* Ni2(SeO3)F2 [Pnma]: HSE calculated band gap Eg 4.99 eV
* Rb2CuMnBr6 [I4/mmm]: HSE calculated band gap Eg 0.89 eV
* K2SeBr6 [Fm-3m]: HSE calculated band gap Eg 2.27 eV
* TlBrF2 [C2/m]: HSE calculated band gap Eg 2.53 eV
* C6H8N6 [C2/c]: HSE calculated band gap Eg 4.60 eV
* Tl3TbEr2Te6 [C2/m]: r²SCAN+rVV10 (remark: 4f levels left out) calculated band gap Eg 0.74 eV
* Ra2YMoO6 [Immm]: HSE calculated band gap Eg 1.03 eV
* KLiBr2 [Cmcm]: HSE calculated band gap Eg 5.64 eV
* PdNF [P-1]: HSE calculated band gap Eg 0.57 eV
* CsGdSeS [P63mc]: HSE calculated band gap Eg 2.80 eV
* Y2BiF11 [Ibam]: HSE calculated band gap Eg 3.28 eV
* NaRaIrH6 [F-43m]: HSE calculated band gap Eg 4.52 eV